Ge(100)-(2×1) bearing one H and one SH per dimer, with the SH groups lined up along one side of the row, etch step (*Ge)2(*GeH)Ge(SH) + HF(g) + HF(g) → (*Ge)2(*GeH)GeF + HF(g) + H2S(g) (HF replacing SH, with a second HF as the proton's relay), at a site where one Ge atom starts bonded to S at 2.26, Ge at 2.45, Ge at 2.46, Ge at 2.50 Å, 1.28 nm² cell
functional: ωB97M-V//r2SCAN+rVV10 with a CCSD(T) cluster correction
remark: r2SCAN+rVV10 missed its lab check on barriers
activation barrier (from the adsorbed state): 1.06 eV
transition-state energy (relative to the separated reactants): 0.39 eV
reverse barrier (from the adsorbed products): 0.83 eV
overall barrier (largest rise from any state to a later one, desorption included): 1.06 eV

Zn₀.₆₇Mg₀.₃₃O:Se (wurtzite, 2.08% of anion sites substituted), σ = 0, monodomain, single SQS configuration, Zn₃₂Mg₁₆O₄₇Se
functional: GGA-PBEsol
remark: not checked against measurements
piezoelectric constant e33: 1.41 C/m²
piezoelectric constant e31: -0.62 C/m²
piezoelectric constant e15: -0.46 C/m²
piezoelectric constant e31,f of a clamped film: -1.38 C/m²

gaseous SiH(OMe)2, name: hydridodimethoxosilicon
functional: ωB97M-V without VV10//ωB97X-D3(BJ)
dipole moment: 1.40 D

180° polarization domain wall on the (010) plane of orthorhombic Hf₀.₅Zr₀.₅O₂ (space group No. 29, Pca2_1), with the tetragonal pattern kept and the polar layers shifted by half a cell, cations ordered in planes that alternate along c, at +2% biaxial strain across the polar axis
functional: LDA on r2SCAN+rVV10 geometries
remark: not checked against measurements
wall energy: 313.9 mJ/m²
barrier for the whole wall to move one step (with oxygen staying in its cation tetrahedron): 43.5 mJ/m²

YAG (Al₅Y₃O₁₂) (Ia-3d), substitutional molybdenum on the aluminum site, substitutional site 16a, coordination number 6 with O ligands, mean bond length at the site 1.92 Å
functional: DD-RSH-CAM
remark: this charge state isn't settled
distance from the Mo atom to its nearest neighbour, O (charge -3): 2.16 Å
displacement of the Mo atom from the lattice site (charge -3): 0.38 Å

amorphous InGaZnO₄ with a surface OH concentration of 6.9 per nm², reaction O-TaCl4* + H2O → O-TaCl3(OH)* + HCl (co-reactant's ligand exchange; following O-H* + TaCl5 → O-TaCl4* + HCl; the grafted Ta is bonded to one O and one OH of the surface), slab model with a 1.16 nm² lateral cell
functional: transition-state theory on rev-vdW-DF2//r2SCAN+rVV10
remark: r2SCAN+rVV10 missed its lab check on barriers; a higher saddle may lie on the way; one patch of a glass that a learned potential made; other bonds change too
log10 of the rate constant of crossing the barrier in s⁻¹ (from the adsorbed state, 100 °C): -0.9
log10 of the rate constant of crossing the barrier in s⁻¹ (from the adsorbed state, 200 °C): 2.3
log10 of the rate constant of crossing the barrier in s⁻¹ (from the adsorbed state, 300 °C): 4.5
log10 of the rate constant of crossing the barrier in s⁻¹ (from the adsorbed state, 400 °C): 6.0

gas-phase ion-pair formation e⁻ + AlMe(OH)2 → AlMe(OH)⁺ + OH⁻ + e⁻
functional: B2GP-PLYP-D3(BJ)//ωB97X-D3(BJ)
remark: not checked against measurements
thermochemical threshold energy at 0 K: 10.33 eV

iron–tin neutral-atom pair in isolation, spin treatment: unrestricted, state: lowest found
functional: scalar-relativistic LDA
remark: unlike r2SCAN's
net number of unpaired spins (0.3 Å apart): 2
net number of unpaired spins (0.5 Å apart): 0.00
net number of unpaired spins (0.7 Å apart): 0.00
net number of unpaired spins (1 Å apart): 2
net number of unpaired spins (1.4 Å apart): 0.00

the reaction Ta(CH3O)5(g) + 4 [Al(N(CH3)2)3]2(g) → Al3Ta(s) + 5 Al(N(CH3)2)2(CH3O)(g) + 14 CH3NCH2(g) + 7 H2(g)
functional: RPBE//rev-vdW-DF2
remark: this method missed its lab check, putting depositions too far uphill
electronic reaction energy: 18.61 eV
reaction free energy with each gas at 1 bar (200 °C): -0.63 eV
reaction free energy with each gas at 1 bar (300 °C): -4.06 eV
reaction free energy with each gas at 1 bar (400 °C): -7.50 eV

the reactant complex of the gas-phase reaction WCl5 + HOSiH2OSiH2OH → W(OSiH2OSiH2OH)Cl4 + HCl, doublet; second reactant: a molecular model of a pair of neighbouring silanols; surface modeled: silica
functional: PW6B95-D3(BJ)//ωB97X-D3(BJ)
remark: not checked against measurements; strong spin-orbit coupling is left out
enthalpy at 298 K relative to the separated reactants: -83.1 kJ/mol

amorphous In-Ga-Zn oxide (In:Ga:Zn = 1:1:4), O atom (bonded to 1 In, 1 Ga and 1 Zn; 3.09 Å from the defect) at an O vacancy (charge 0; the missing O was bonded to 1 Ga and 2 Zn; nearest metals Zn at 1.5 Å, Ga at 1.6 Å, Zn at 1.8 Å, Zn at 3.4 Å and In at 3.6 Å)
functional: r²SCAN
remark: such values missed their lab check; a learned potential made the glass
quadrupole coupling C_Q of ¹⁷O: -4.06 MHz
field-gradient asymmetry η: 0.57

clean Si0.25Ge0.75(001)-2×1, strained to the lattice of Si (−3.0%), reaction SiH3CH3(g) → SiH2CH3* + H* (dissociative adsorption) at the two atoms of one dimer (bare Si and bare Si), 2.36 nm² cell
functional: transition-state theory on RPBE//r2SCAN+rVV10
remark: r2SCAN+rVV10 missed its lab check on barriers; one random arrangement of the alloy
log10 of the rate of crossing the barrier in s⁻¹ (from the gas at 1 Torr, per free site, 300 °C): -2.5
log10 of the rate of crossing the barrier in s⁻¹ (from the gas at 1 Torr, per free site, 400 °C): -1.9
log10 of the rate of crossing the barrier in s⁻¹ (from the gas at 1 Torr, per free site, 500 °C): -1.4